bare diamond(100), with symmetric dimers (2×1), Mo atom (bonded to 2 O and 2 Cl, and to 2 C of the surface) of intact adsorbed MoO2Cl2, coverage = 0.99/nm2; PBEsol ΔSCF on r2SCAN+rVV10 geometries (remark: its lab check passed, but had no case like this; partly dissociated, with a bond stretched by over 18%; its calibration, in a metal, may not carry over; less sure, as electrons probably drifted into a level that the hole pulls down; less sure for a transition metal in a compound); EB(Mo 3d5/2) (adsorbate-free surface E_vac = 0, calibrated to one experimental line): 236.02 eV